First-principles data

Calculations on orthorhombic K₄PdPtH₄ in Cmmm, orthorhombic with PET-MAD-S 1.6 (machine-learned potential) yield a V/N of 20.2 Å^3/atom.